First-principles data

Crystal  Case  Functional  Remark  O 1s XPS binding energy shift (initial-state approximation) referenced to the mean of all O sites in the defect-free film [eV]  Defect-induced initial-state shift in the O 1s binding energy of the same atom [eV]
amorphous InGaZnO4  O atom (bonded to 1 Ga and 3 Zn; 2.68 Å from the defect) at an O vacancy (charge +2; the missing O was bonded to 2 In and 2 Zn; nearest metals Zn at 2.0 Å, In at 2.2 Å, In at 2.5 Å, Zn at 2.6 Å and Ga at 3.1 Å)  r2SCAN  not checked against measurements; a learned potential made the glass; includes a lasting rearrangement of the glass; without the cell's charged background, about 0.2 eV higher per unit of positive charge; with the core hole its sign may differ  0.71  0.25